Simulation summary

When the (1 1 0) facet of IrBe in Pm3̄m is calculated with PBE, the surface energy is 2.55 J/m2.

When the (101̄2) facet of LaCuSn in P6₃/mmc is calculated with RPBE, the adsorption energy of C by RPBE is 2.31 eV.

When Li2TlCl3 in Immm is calculated with HSE06, the calculated least direct gap is 4.86 eV.

We ran HSE06 on K₃Cu₃Nb₂Se₈ in C2/c and found that its calculated band gap is 2.42 eV.

When YBi₃(AsO₄)₄ in P1 is calculated with r2SCAN, the density is 6.67 g/cm³, the energy above competing phases is 15 meV/atom and the cohesive energy is 4.54 eV/atom.

When Li2WN2 in P63/mmc is calculated with r2SCAN, the formation energy is -0.81 eV/atom.

We ran r2SCAN on Ca₂BeSi₂O₇ in P4̄2₁m and found that its calculated band gap is 5.80 eV.

We ran optB86b-vdW on Tl3GaS3 in P21/c and found that its net magnetic moment is 0.00 μB/atom.